At the r2SCAN with HSE06 band edges level, a nickel substitutional on zirconium (Ni_Zr) in K2NiF4-type Ba2ZrO4 (remark: further charges may be stable) shows an emission width at 300 K (electron capture at charge -1) of 0.64 eV.
At the r2SCAN level, the (110) surface of RhIn2 (space group P4/mmm) (ending in Rh over 2 In) shows a work function of 4.4 eV.
According to r2SCAN, NiPt3 (1 0 0) (space group #123) (NiPt-terminated, with 2 Pt beneath and, on the other side, terminated by 2 Pt, with NiPt beneath) has a mean surface energy of 2.20 J/m² and a mean tensile surface stress averaged over directions of 2.1 N/m.
According to r2SCAN with HSE06 band edges, a silver-on-indium antisite defect (Ag_In) in spinel AgIn5S8 (4c site (0.25, 0.25, 0.25), most favorable growth conditions for this defect) (remark: further charges may be stable) has a formation energy with Fermi level at valence band top (charge +2) of 1.71 eV, a formation energy with Fermi level at valence band top (charge +1) of 1.33 eV, a formation energy with Fermi level at valence band top (charge 0) of 1.24 eV and a formation energy with Fermi level at valence band top (charge -2) of 2.00 eV.
According to HSE06, Mg on Al's site next to Si on Al's site in α-Al2O3 (space group R-3c) has a binding energy (positive if they attract) (Fermi level at the valence band's top) of -0.07 eV, a binding energy (positive if they attract) (Fermi level at mid-gap) of 0.55 eV and a binding energy (positive if they attract) (between neutral defects) of 7.52 eV.
At the r2SCAN with HSE06 band edges level, an antimony substitutional on germanium (Sb_Ge) in BaGeTeO6 (space group #188) (at the allowed chemical potentials that minimize its formation energy) (remark: further charges may be stable) shows a formation energy with Fermi level at valence band top (charge +1) of -2.73 eV and a formation energy with Fermi level at valence band top (charge -1) of 6.15 eV.
At the HSE06 level, a (1 0 0) slab of cesium tetrathiomolybdate (Cs2MoS4) (space group #62) (CsS-terminated, with CsS2 beneath, from the bulk band edges) shows an electron affinity of 3.1 eV.
According to HSE06, interstitial O in M'-YTaO4 (space group P2/c) (remark: further charges may be stable) has a transition level above valence band (+2/0) of 0.78 eV, a transition level below conduction band (+2/0) of 4.90 eV, a transition level above valence band (0/-2) of 2.70 eV and a transition level below conduction band (0/-2) of 2.98 eV.
At the HSE06 level, a random alloy of Ba3VNbO8 (space group R-3m) shows a computed band gap of 5.5 eV.
According to r2SCAN, a neutral copper monovacancy (V_Cu) in Cu3Sn (space group #63) (8g site at (0.25, 0.86, 0.25), under Cu-rich conditions) has a unrelaxed formation energy of 0.44 eV and a change of net moment of 0.0 μB.
At the r2SCAN level, Mg2NiIr5B2 (1 1 0) (space group #127) (terminated by a half-occupied layer of Ni, with MgIr2 beneath) shows a tensile surface stress averaged over directions of 2.2 N/m.
At the r2SCAN level, Ca6Ag16N (1 1 0) (space group #229) (Ca2Ag4N-terminated, with 2 Ca beneath) shows a work function of 3.2 eV.